Calculated properties

DFT-r2SCAN gives BaCa2ZnO4 in #65 (remark: doubtful: the cell and its end members may not have kept one structure) an energy of mixing from Ca3ZnO4 and Ba3ZnO4 in the Cmmm structure of 50.19 meV/atom.